We ran PBEsol ΔSCF on r2SCAN+rVV10 geometries on a C atom (bonded to 3 H and N; one of 8 alike) of intact adsorbed Zr(NMe2)4 on clean GaAs(110) slab (coverage 0.74 per nm²) (remark: its lab check passed, but had no case like this) and found that its C 1s binding energy (referenced to the vacuum level of the adsorbate-free surface, calibrated to one measured line) is 291.01 eV.
When the band of the O-H stretch of OH bonded to Hf and Si (one mode per cell) at the reacting site before the step Hf-O-H* + Ti(OMe)4 → Hf-O-Ti(OMe)3* + MeOH (earlier: HfCl4 binds at O-H and loses Cl as HCl, then H2O replaces the grafted group's Cl with OH, releasing HCl (three times)) on α-cristobalite SiO2(101) with 4.9 single silanols per nm² (1.6 nm² cell) is calculated with r2SCAN+rVV10, the bond length averaged over the stretching bonds is 0.969 Å and the bond-projected interatomic force constant in Cartesian coordinates is 46.2 eV/Å².
We ran r2SCAN-D4//ωB97X-D3(BJ) on the gas-phase dissociative electron attachment e⁻ + MoO2H(iPr-amd) → MoO2(iPr-amd) + H⁻ (iPr-amd: N,N'-diisopropylacetamidinato) (remark: not checked against measurements) and found that its thermochemical threshold Eth(0 K) is 1.79 eV.
When a C atom (bonded to 2 H, N and C; C-N 1.49 Å, C-C 1.52 Å; one of 2 alike) of intact adsorbed Zr(NEtMe)4 on bare Si(100) p(2×2) surface with tilted dimers (coverage 0.42 per nm²) is calculated with r2SCAN ΔSCF on r2SCAN+rVV10 geometries (remark: not checked against measurements; partly dissociated, with a bond stretched by over 18%), the core-level C 1s binding-energy shift relative to C bonded to 2 H, N and C in gaseous Zr(NEtMe)4 is 0.11 eV, the initial-state part of the C 1s shift (relative to C bonded to 2 H, N and C in gaseous Zr(NEtMe)4) is 1.73 eV and the final-state (screening) part of the C 1s shift (relative to C bonded to 2 H, N and C in gaseous Zr(NEtMe)4) is -1.62 eV.
We ran DFT (PBEsol) on AlAs (F-43m) (in biaxial tension in (110), equal strains in the plane, free along its normal) (remark: not checked against measurements) and found that its ideal biaxial tensile strength σid (first peak in true stress) is 13.5 GPa and its engineering strain at the ideal biaxial strength is 18 %.
When the reaction Rh(EtCp)(chd)* → Rh(cyclo[C(CHCH3)CHCHCHCH])(chd)* + H* on Rh(100) (chd: 1,3-cyclohexadiene) is calculated with harmonic transition-state theory on RPBE//rev-vdW-DF2, the log10 of the reactive uptake coefficient per gas-surface collision at T = 300 °C is -8.8.
We ran optB88-vdW on molybdenum disulphide (P63/mmc) (2H polytype, in shear on (10-10) along [-12-10], other stresses relaxed) (remark: not checked against measurements; in r2SCAN+rVV10 an instability sets in before the peak) and found that its critical engineering shear strain at the stress peak is 21 %.
When a Zn atom (bonded to 3 O and 1 H; to 4 O without the defect; 1.75 Å from the defect) at an O vacancy holding one H (charge +1; as H on metal; the missing O was bonded to 4 Zn; nearest metals Zn at 1.9 Å, Zn at 1.9 Å, Zn at 1.9 Å, Zn at 2.2 Å and Ga at 3.4 Å) in a-In–Ga–Zn–O with cation ratio In:Ga:Zn = 5:1:6 is calculated with r2SCAN meta-GGA (remark: not checked against measurements; a learned potential made the glass; without the cell's charged background, about 0.2 eV higher per unit of positive charge; with the core hole its sign may differ), the initial-state contribution to the Zn 1s binding energy shift from the average over Zn atoms in the defect-free film is 0.88 eV and the Zn 1s binding energy shift in the initial-state approximation, relative to the same atom without the defect is 0.82 eV.
We ran r2SCAN ΔSCF on r2SCAN+rVV10 geometries on an N atom (bonded to 2 C and Hf, and to Al of the surface) of intact adsorbed HfCp(NMe2)3 on bare Al(111) (coverage 0.91 per nm²) (remark: its lab check passed, but had no case like this; the hole is probably overscreened in this small cell) and found that its N 1s BE (vs. EF, one-point calibration to experiment) is 399.40 eV.
We ran RPBE//rev-vdW-DF2 on RuO4* dissociation to RuO3* + O* on Si/Ru(10-15) with 5.9 Si atoms/nm² (1.35 nm² cell) (remark: the barrier may be far too high, as the top wasn't joined to the reactant; no saddle, as the path falls straight to the products) and found that its energy barrier of the proposed pathway from the adsorbed reactant is 0.48 eV and its highest energy on the proposed pathway, relative to the vapour-phase reactant is -4.24 eV.
When a Pd-on-Ti substitution in rutile titania (charge -1, spin 1/2, about D2h symmetry, nucleus: O with 2 Ti at 1.86 to 1.87 Å and 1 Pd at 2.11 Å, 2.11 Å from the atom with the most spin, mean of 2 alike) is calculated with HSE06 hybrid DFT, the ¹⁷O isotropic hyperfine coupling constant is -94.7 MHz, the anisotropic ¹⁷O hyperfine coupling constant b (A∥ = a + 2b) is -10.0 MHz, the ¹⁷O NQCC is -3.21 MHz, the nuclear quadrupole coupling asymmetry η is 0.37, the spin density integrated over the atom's Voronoi cell is 0.075 electrons and the PAW-sphere s spin population of the atom is 0.011 electrons.
We ran r2SCAN+rVV10 on rescaled r2SCAN geometries on O interstitial migration in tungsten semicarbide (P-31m) (remark: not checked against measurements) and found that its diffusion barrier in the (001) plane without zero-point correction is 1.04 eV and its migration energy Em within the (001) plane including r2SCAN ZPE is 1.00 eV.
We ran r2SCAN-D4//ωB97X-D3(BJ) on the protonolysis reaction SiHCl3(g) + CH3C(O)OH(g) → SiHCl2OC(CH3)(O)(g) + HCl(g) and found that its ΔH of reaction at 298 K is 0.5 kJ/mol.
We ran B2GP-PLYP-D3(BJ)//ωB97X-D3(BJ) on the gas-phase dissociation Sb(SiMe3)Cl2 → Sb(SiMe3)Cl + Cl (remark: not checked against measurements) and found that its dissociation energy at 0 K is 3.32 eV.
When an O-on-N substitution next to an O-on-N substitution in h-boron nitride (P63/mmc) (at the measured lattice, charge +1, spin 1/2, about Cs symmetry, nucleus: N with 3 B at 1.43 to 1.48 Å, 2.9 Å from the atom with the most spin) is calculated with r2SCAN on HSE06 geometries, the ¹⁴N nuclear quadrupole coupling constant is -0.41 MHz and the spin density integrated over the atom's Voronoi cell is 0.003 electrons.
We ran r2SCAN+rVV10 on the (0001) face of bismuth(III) selenide (R-3m) (tetradymite structure, 19.6 Å slab, relaxed in the 1×1 cell, cut between atomic planes 2.80 Å apart, with Se outermost on both sides, for the outermost Se atom) and found that its outward displacement from the ideal bulk position is 0.00 Å, its magnitude of the lateral shift from the unrelaxed bulk position is 0.00 Å, its q_Bader is -0.66 e and its nearest Se–Bi separation is 2.851 Å.